Task: estimate the r2SCAN+rVV10 result for Sr4Ir (Cmce).
Answer: 11 component of the elastic stiffness tensor in Voigt notation 40.5 GPa, 12 component of the elastic stiffness tensor in Voigt notation 7.5 GPa, 13 component of the elastic stiffness tensor in Voigt notation 12.1 GPa, 22 component of the elastic stiffness tensor in Voigt notation 29.3 GPa, 23 component of the elastic stiffness tensor in Voigt notation 5.9 GPa and 33 component of the elastic stiffness tensor in Voigt notation 34.9 GPa

Task: estimate the r2SCAN+rVV10 result for triclinic C5H8LiNO4 (P1).
Answer: 24 component of the elastic stiffness tensor in Voigt notation 1.0 GPa, 25 component of the elastic stiffness tensor in Voigt notation 1.5 GPa, 26 component of the elastic stiffness tensor in Voigt notation -5.1 GPa, 34 component of the elastic stiffness tensor in Voigt notation -1.0 GPa, 35 component of the elastic stiffness tensor in Voigt notation -2.4 GPa and 36 component of the elastic stiffness tensor in Voigt notation 2.9 GPa

Task: estimate the r2SCAN+rVV10 result for orthorhombic C14H16CuN6S2 (Cmc21).
Answer: 11 component of the elastic stiffness tensor in Voigt notation 42.8 GPa, 12 component of the elastic stiffness tensor in Voigt notation 7.0 GPa, 13 component of the elastic stiffness tensor in Voigt notation 11.3 GPa, 22 component of the elastic stiffness tensor in Voigt notation 18.7 GPa, 23 component of the elastic stiffness tensor in Voigt notation 7.5 GPa and 33 component of the elastic stiffness tensor in Voigt notation 16.6 GPa

Q: What does r2SCAN+U give for monoclinic NiAu2ScO6 (C2/c)?
A: The 46 component of the elastic stiffness tensor in Voigt notation is 28.1 GPa.

Q: What does r2SCAN give for Y3Ga4Al7 (C2/m)?
A: The 44 component of the elastic stiffness tensor in Voigt notation is 61.0 GPa, the 55 component of the elastic stiffness tensor in Voigt notation is 39.4 GPa, the 66 component of the elastic stiffness tensor in Voigt notation is 59.1 GPa, the 15 component of the elastic stiffness tensor in Voigt notation is -13.7 GPa, the 25 component of the elastic stiffness tensor in Voigt notation is 4.5 GPa and the 35 component of the elastic stiffness tensor in Voigt notation is 6.4 GPa.

Q: What does r2SCAN give for BaAg2TiS4 (I222)?
A: The 11 component of the elastic stiffness tensor in Voigt notation is 79.3 GPa, the 12 component of the elastic stiffness tensor in Voigt notation is 37.2 GPa, the 13 component of the elastic stiffness tensor in Voigt notation is 31.2 GPa, the 22 component of the elastic stiffness tensor in Voigt notation is 51.4 GPa, the 23 component of the elastic stiffness tensor in Voigt notation is 25.3 GPa and the 33 component of the elastic stiffness tensor in Voigt notation is 60.6 GPa.

Task: estimate the r2SCAN result for cubic ordered RbMg0.5Cd0.5F3 (Fm-3m).
Answer: 11 component of the elastic stiffness tensor in Voigt notation 131 GPa, 12 component of the elastic stiffness tensor in Voigt notation 41.2 GPa and 44 component of the elastic stiffness tensor in Voigt notation 31.7 GPa

Q: What does r2SCAN give for rhombohedral ZrRu4Ga3 (R-3m)?
A: The 11 component of the elastic stiffness tensor in Voigt notation is 340 GPa, the 12 component of the elastic stiffness tensor in Voigt notation is 158 GPa, the 13 component of the elastic stiffness tensor in Voigt notation is 137 GPa, the 33 component of the elastic stiffness tensor in Voigt notation is 389 GPa, the 44 component of the elastic stiffness tensor in Voigt notation is 80.7 GPa and the 14 component of the elastic stiffness tensor in Voigt notation is -1.7 GPa.

Q: What does r2SCAN give for Ca19In8N7 (Fm-3m)?
A: The 11 component of the elastic stiffness tensor in Voigt notation is 96.2 GPa, the 12 component of the elastic stiffness tensor in Voigt notation is 28.8 GPa and the 44 component of the elastic stiffness tensor in Voigt notation is 38.7 GPa.

Task: estimate the r2SCAN+rVV10 result for orthorhombic MoO2F2 (Pmc21) (remark: elastically unstable).
Answer: 11 component of the elastic stiffness tensor in Voigt notation 14.0 GPa, 12 component of the elastic stiffness tensor in Voigt notation 1.5 GPa, 13 component of the elastic stiffness tensor in Voigt notation 1.8 GPa, 22 component of the elastic stiffness tensor in Voigt notation 78.3 GPa, 23 component of the elastic stiffness tensor in Voigt notation 32.0 GPa and 33 component of the elastic stiffness tensor in Voigt notation 73.2 GPa

Task: estimate the r2SCAN+rVV10 result for monoclinic C10H22Br2N2 (C2/c).
Answer: 44 component of the elastic stiffness tensor in Voigt notation 5.9 GPa, 55 component of the elastic stiffness tensor in Voigt notation 6.8 GPa, 66 component of the elastic stiffness tensor in Voigt notation 2.9 GPa, 15 component of the elastic stiffness tensor in Voigt notation -2.5 GPa, 25 component of the elastic stiffness tensor in Voigt notation 1.2 GPa and 35 component of the elastic stiffness tensor in Voigt notation -1.8 GPa

Q: What does r2SCAN give for Y2MgF8 (C2/m)?
A: The 44 component of the elastic stiffness tensor in Voigt notation is 34.9 GPa, the 55 component of the elastic stiffness tensor in Voigt notation is 75.9 GPa, the 66 component of the elastic stiffness tensor in Voigt notation is 25.4 GPa, the 15 component of the elastic stiffness tensor in Voigt notation is -24.8 GPa, the 25 component of the elastic stiffness tensor in Voigt notation is 24.7 GPa and the 35 component of the elastic stiffness tensor in Voigt notation is 7.2 GPa.

Q: What does r2SCAN+rVV10 give for Ba2YAlSe5 (P-1)?
A: The 11 component of the elastic stiffness tensor in Voigt notation is 62.5 GPa, the 12 component of the elastic stiffness tensor in Voigt notation is 26.0 GPa, the 13 component of the elastic stiffness tensor in Voigt notation is 23.5 GPa, the 22 component of the elastic stiffness tensor in Voigt notation is 77.3 GPa, the 23 component of the elastic stiffness tensor in Voigt notation is 21.9 GPa and the 33 component of the elastic stiffness tensor in Voigt notation is 62.5 GPa.

Task: estimate the r2SCAN result for CsCl-type VRu.
Answer: 11 component of the elastic stiffness tensor in Voigt notation 376 GPa, 12 component of the elastic stiffness tensor in Voigt notation 187 GPa and 44 component of the elastic stiffness tensor in Voigt notation 103 GPa

Q: What does r2SCAN+U+rVV10 give for monoclinic FeVCl6 (C2/c)?
A: The 11 component of the elastic stiffness tensor in Voigt notation is 50.8 GPa, the 12 component of the elastic stiffness tensor in Voigt notation is 20.8 GPa, the 13 component of the elastic stiffness tensor in Voigt notation is 3.5 GPa, the 22 component of the elastic stiffness tensor in Voigt notation is 57.3 GPa, the 23 component of the elastic stiffness tensor in Voigt notation is 5.2 GPa and the 33 component of the elastic stiffness tensor in Voigt notation is 25.8 GPa.

Q: What does r2SCAN+rVV10 give for triclinic C15H14Cl2CuN6O2 (P-1)?
A: The 44 component of the elastic stiffness tensor in Voigt notation is 4.9 GPa, the 55 component of the elastic stiffness tensor in Voigt notation is 10.5 GPa, the 66 component of the elastic stiffness tensor in Voigt notation is 4.9 GPa, the 14 component of the elastic stiffness tensor in Voigt notation is 1.0 GPa, the 15 component of the elastic stiffness tensor in Voigt notation is 4.2 GPa and the 16 component of the elastic stiffness tensor in Voigt notation is -4.9 GPa.

Task: estimate the r2SCAN result for Ca3WO6 (P21/c).
Answer: 44 component of the elastic stiffness tensor in Voigt notation 74.2 GPa, 55 component of the elastic stiffness tensor in Voigt notation 62.4 GPa, 66 component of the elastic stiffness tensor in Voigt notation 72.9 GPa, 15 component of the elastic stiffness tensor in Voigt notation -0.4 GPa, 25 component of the elastic stiffness tensor in Voigt notation -16.4 GPa and 35 component of the elastic stiffness tensor in Voigt notation 20.3 GPa

Task: estimate the r2SCAN result for monoclinic HfB2O5 (P21/c).
Answer: 44 component of the elastic stiffness tensor in Voigt notation 159 GPa, 55 component of the elastic stiffness tensor in Voigt notation 138 GPa, 66 component of the elastic stiffness tensor in Voigt notation 134 GPa, 15 component of the elastic stiffness tensor in Voigt notation -28.0 GPa, 25 component of the elastic stiffness tensor in Voigt notation -1.1 GPa and 35 component of the elastic stiffness tensor in Voigt notation -27.6 GPa

Task: estimate the r2SCAN+U result for cubic Sr2FeRhO6 (Fm-3m).
Answer: 11 component of the elastic stiffness tensor in Voigt notation 304 GPa, 12 component of the elastic stiffness tensor in Voigt notation 106 GPa and 44 component of the elastic stiffness tensor in Voigt notation 87.3 GPa

Task: estimate the r2SCAN result for triclinic Li7P3S11 (P-1).
Answer: 11 component of the elastic stiffness tensor in Voigt notation 36.6 GPa, 12 component of the elastic stiffness tensor in Voigt notation 18.5 GPa, 13 component of the elastic stiffness tensor in Voigt notation 19.4 GPa, 22 component of the elastic stiffness tensor in Voigt notation 30.1 GPa, 23 component of the elastic stiffness tensor in Voigt notation 19.4 GPa and 33 component of the elastic stiffness tensor in Voigt notation 50.8 GPa

Q: What does r2SCAN+U give for triclinic Ca2FeTeO6 (P-1)?
A: The 24 component of the elastic stiffness tensor in Voigt notation is -4.2 GPa, the 25 component of the elastic stiffness tensor in Voigt notation is -9.7 GPa, the 26 component of the elastic stiffness tensor in Voigt notation is -7.6 GPa, the 34 component of the elastic stiffness tensor in Voigt notation is -11.5 GPa, the 35 component of the elastic stiffness tensor in Voigt notation is 23.9 GPa and the 36 component of the elastic stiffness tensor in Voigt notation is -7.5 GPa.

Q: What does r2SCAN give for monoclinic TiMo2C2 (C2/c)?
A: The 11 component of the elastic stiffness tensor in Voigt notation is 471 GPa, the 12 component of the elastic stiffness tensor in Voigt notation is 117 GPa, the 13 component of the elastic stiffness tensor in Voigt notation is 175 GPa, the 22 component of the elastic stiffness tensor in Voigt notation is 415 GPa, the 23 component of the elastic stiffness tensor in Voigt notation is 138 GPa and the 33 component of the elastic stiffness tensor in Voigt notation is 454 GPa.

Task: estimate the r2SCAN result for beta-Rb2C2O4.
Answer: 44 component of the elastic stiffness tensor in Voigt notation 5.8 GPa, 55 component of the elastic stiffness tensor in Voigt notation 4.3 GPa and 66 component of the elastic stiffness tensor in Voigt notation 21.3 GPa

Q: What does r2SCAN+U give for monoclinic Sr8Fe2Ru2O13 (C2/m)?
A: The 46 component of the elastic stiffness tensor in Voigt notation is 2.6 GPa.